With DFT (r2SCAN), we obtain for face-centered cubic Ag (remark: not checked against measurements) a SF, summed over both spins of 35.9 Å⁻², an average carrier speed at the Fermi level of 15.1 ×10⁵ m/s and a g(EF), electronic density of states per atom at the Fermi level of 0.258 states/(eV atom).
With RPBE, we obtain for Li2PdGa in F-43m (remark: not checked against measurements) a SF, summed over both spins of 35.3 Å⁻², an average carrier speed at the Fermi level of 8.97 ×10⁵ m/s and a g(EF), electronic density of states per atom at the Fermi level of 0.379 states/(eV atom).